Compound & System & Method & Remark & QCC C_Q for In-115 [MHz] \\
\hline
InGaZnO$_{4}$ quenched into the amorphous state at 270 K ps⁻¹ & In atom (bonded to 5 O; 3.53 Å from the defect) at an O vacancy (charge 0; the missing O was bonded to 2 In and 2 Zn; nearest metals In at 1.4 Å, Zn at 2.0 Å, Zn at 2.0 Å, Zn at 3.3 Å and Ga at 3.3 Å) & LAK on r2SCAN geometries & such values missed their lab check, which had only other elements; a learned potential made the glass; the structure isn't a minimum in HSE06; includes a lasting rearrangement of the glass & -173 \\